Computed values

| formula | system | method | remark | result |
|---|---|---|---|---|
| clean TiN(100) | reaction [C5H7O2]* + Mo(cht)(CO)3 → [C5H7O2]Mo(cht)(CO)2* + CO (Mo(cht)(CO)3 = tricarbonyl(cycloheptatriene)molybdenum) at a full inhibitor layer of acetylacetone (enol) (bound by Hacac → C5H7O2* + ½ H2; 3.4 per nm²), in-plane cell area 1.78 nm² | optB88-vdW//r2SCAN+rVV10 | not checked against measurements; from a constrained structure, not a true saddle | transition-state energy relative to the separated reactants 4.60 eV |
| clean W(110) | reaction [C5H7O2]* + WF6 → F* + [C5H7O2]WF5* at a full inhibitor layer of acetylacetone (enol) (bound by Hacac → C5H7O2* + ½ H2; 2.7 per nm²), surface cell area 1.48 nm², p = 10 Pa | transition-state theory on optB88-vdW//r2SCAN+rVV10 | not checked against measurements; the adsorbed precursor is ionized, so this holds only at about one per cell; with estimated vibrations | Arrhenius activation energy at 400 °C, relative to the adsorbed state 1.58 eV; log10 of the forward rate constant from the adsorbed state (s⁻¹) at 400 °C -0.8; log10 of the forward rate per site in s⁻¹ at 400 °C, ignoring the reverse reaction -7.1 |
| aminated monoclinic HfO2(001), with 3.8 bridging NH2 and 3.8 bridging OH per nm² | reaction Mo(CO)6 → MoC6O6* (in which its C bonds to the surface's O), 1.06 nm² cell | optB88-vdW//r2SCAN+rVV10 | not checked against measurements; the slab has a lower form | energy change of reaction from isolated reactants to adsorbed products -0.16 eV |
| a-SiO<sub>2</sub> with a surface OH coverage of 4.1 per nm² | bis(N,N'-diisopropylacetamidinato)manganese adsorbed on a full inhibitor layer of (dimethylamino)trimethylsilane (bound by SiMe3(NMe2) + H* → SiC3H9* + C2H7N; 2.8 per nm²), in-plane cell area 1.45 nm² | transition-state theory on HSE06-D3(BJ)//r2SCAN+rVV10 | not checked against measurements; one patch of a glass that a learned potential made; the slab has a lower form; with estimated vibrations | k<sub>B</sub> T² d ln k<sub>des</sub>/dT for molecular desorption at 250 °C 0.81 eV; log10 k<sub>des</sub> (k<sub>des</sub> in s⁻¹) for desorption of the intact molecule at 150 °C 10.2; log10 k<sub>des</sub> (k<sub>des</sub> in s⁻¹) for desorption of the intact molecule at 250 °C 12.1 |
| native cobalt oxide, modelled as wurtzite CoO(0001) with 5.7 bridging OH/nm² | reaction [C4H10O3P]* + Ru(tmm)(CO)3 → [C4H10O3P]Ru(tmm)(CO)2* + CO (Ru(tmm)(CO)3 = tricarbonyl(trimethylenemethane)ruthenium) at a full inhibitor layer of butylphosphonic acid (bound by BuPO3H2 → PC4H10O3* + H*; 2.8 per nm²), surface cell area 1.40 nm², p = 10 Pa | transition-state theory on optB88-vdW//r2SCAN+rVV10 | not checked against measurements; an unconfirmed saddle; this method nearly closes the oxide's gap; with estimated vibrations | Arrhenius activation energy at 250 °C, relative to the adsorbed state 1.70 eV; log10 of the forward rate constant from the adsorbed state (s⁻¹) at 250 °C -3.4; log10 k<sub>r</sub> (reverse reaction, k<sub>r</sub> in s⁻¹) at 250 °C 9.3; log10 of the reactive sticking coefficient at 250 °C -13.8 |
| bare Ru(0001) | reaction RuO4 → RuO3* + O* at a full inhibitor layer of 1-hexyne (bound by BuCCH → C6H9* + ½ H2; 6.3 per nm²), less one molecule per cell,, 1.57 nm² cell | r2SCAN+rVV10 | not checked against measurements; a structure isn't fully relaxed; from a constrained structure, not a true saddle; the inhibitors move aside, over an unknown barrier; the top may be a constrained point on the way into the layer | transition-state energy relative to the separated reactants -0.59 eV; transition-state destabilization by the inhibitor (positive if raised), inhibited minus uninhibited surface at their respective best sites 4.68 eV |
| bare Cu(111) | HfCl4 adsorbed on a full inhibitor layer of phenylphosphonic acid (bound by PhPO3H2 → PC6H6O3* + ½ H2; 4.7 per nm²), 1.48 nm² cell | r2SCAN+rVV10 | - | d<sub>min</sub>(Hf_molecule–C_inhibitor) 3.03 angstrom; z(Hf, precursor) − z(top heavy atom, undisturbed layer) 2.4 angstrom; total Bader charge of the adsorbed molecule -0.04 e |
| clean Mo(110) | MoO2Cl2 adsorbed on a full inhibitor layer of butanethiol (bound by BuSH → C4H9S* + ½ H2; 5.9 per nm²), less one molecule per cell,, surface cell area 1.54 nm², p = 10 Pa | transition-state theory on rev-vdW-DF2//r2SCAN+rVV10 | not checked against measurements; it binds more strongly between the inhibitors; the adsorbed precursor is ionized, so this holds only at about one per cell; with estimated vibrations | log10(θ) at adsorption-desorption equilibrium for the intact molecule, 400 °C, reactions ignored -7.8 |
| amorphous MoO3 with 4.1 OH per nm² (a model of molybdenum's native oxide) | reaction O-H* + Ru(EtCp)2 → O-Ru(EtCp)* + EtCpH (Ru(EtCp)2 = bis(ethylcyclopentadienyl)ruthenium) at a full inhibitor layer of pyridine (bound by pyridine → C5H4N* + H*; 2.0 per nm²), less one molecule per cell,, 1.46 nm² cell, gas at 10 Pa | transition-state theory on optB88-vdW//r2SCAN+rVV10 | not checked against measurements; a structure isn't fully relaxed; one patch of a glass that a learned potential made; with estimated vibrations | E<sub>a</sub>,des of the gaseous product at 250 °C (Arrhenius) 1.10 eV; log10 of the desorption rate constant of the gaseous product in s⁻¹ at 250 °C 8.0 |